Computed values

crystal & symmetry & method & result \\
\hline
tetragonal F$_{6}$K$_{4}$Mg$_{2}$O$_{6}$OsTa & I4/mmm & r²SCAN+rVV10 & largest atomic magnetic moment 1.16 Bohr magnetons; μ$_{0M}$ 0.00 T; magnetic energy difference ΔE = E$_{other}$ − E$_{FM}$ (lowest-energy other order) -165.9 meV per magnetic atom \\
NiTiMoO6 & P2/c & r²SCAN+U & largest atomic magnetic moment 1.69 Bohr magnetons; μ$_{0M}$ 0.00 T; magnetic energy difference ΔE = E$_{other}$ − E$_{FM}$ (lowest-energy other order) -9 meV per magnetic atom \\
tetragonal CoHf$_{4}$Pd$_{5}$Sn$_{4}$ & P-42m & PBEsol & largest atomic magnetic moment 1.16 Bohr magnetons; μ$_{0M}$ 0.00 T; absolute value of the spin polarization at E$_{F}$ 0.00 %; magnetic energy difference ΔE = E$_{other}$ − E$_{FM}$ (lowest-energy other order) -32 meV per magnetic atom \\
monoclinic GaO$_{8}$V$_{4}$ & C2 & r2SCAN & largest atomic magnetic moment 1.91 Bohr magnetons; μ$_{0M}$ 0.00 T; magnetic energy difference ΔE = E$_{other}$ − E$_{FM}$ (lowest-energy other order) -35.7 meV per magnetic atom \\